DFT results

At the SevenNet-l3i5 (machine-learned potential) level, ordered W₀.₅Mo₀.₅Se₀.₂₅Te₁.₇₅ (P3m1, No. 156) (remark: doubtful: it includes the strain energy of another functional's geometry) shows a formation energy of -0.2 eV per atom.
According to AM05, VRuCoPd (Pmmm) has a formation energy of -0.1 eV per atom.
According to rev-vdW-DF2, Zr₃VS₃Se₅ (P3m1, No. 156) has a net magnetic moment of 0.1 μB per atom.
At the HSE06 hybrid DFT level, Sc₄RuNi₂Zn (R3̄m, No. 166) shows a formation energy of -0.5 eV per atom.